- the gas-phase dissociation ZrF(NMe2)⁻ → Zr(NMe2)⁻ + F: ωB97M-V//ωB97X-D3(BJ) (remark: not checked against measurements) energy of dissociation at 0 K 6.95 eV